Simulation summary

formula  symmetry  case  theory  calculated band gap [eV]  experiment
InGa3Al2P6  C2  (100) surface, 11.7 Å film  HSE06  1.8  -
YRhSb  F4̄3m, #216  -  HSE06  0.0  -
Sr₂SnS₃  C2/c, #15  -  HSEsol  2.6  -
Pd₂AsSe(001) slab  P2₁/c, #14  t_film = 5.7 Å  HSE06  0.0  -
Ca₂MgPt₂  -  (100)-oriented film, approx. thickness 9 Å, Cd instead of the outermost Ca  optB88-vdW  0.0  -
MgCuZn₂Se₄(100) slab  I4̄2m, #121  t_film = 8.4 Å  r²SCAN  0.0  -
Mg2CoIrSn2  P-4m2  -  r²SCAN  0.0  -
K₂Ag₂GeS₄(001) slab  Fddd, #70  t_film = 15.5 Å  HSE12s  3.2  -
HfAuN(100) slab  I4/mmm, #139  t_film = 5.8 Å  PBEsol  0.0  -
ZrPdNiSn  F-43m  (110) surface, 6.8 Å film  HSE06  0.0  -
V₆Cr₂Mo₃In  Immm, #71  -  HSE06  0.0  -
GaAlSb2  Pmn21  -  HSEsol+SOC  0.8  -
Nb₆PtAl  Pm3̄, #200  -  HSE06  0.0  -
LaRh₂Si₂N(100) slab  I4/mmm, #139  t_film = 8.0 Å  HSE12s  0.0  -
Sb₂S₃ (antimony(III) sulfide)  P1̄, #2  -  HSE06+D3  2.6  Sb2S3 (orthorhombic, Pnma): band gap 1.7 eV (300 K)
V₂CrMn(110) slab  Fm3̄m, #225  t_film = 4.0 Å  HSE06  0.0  -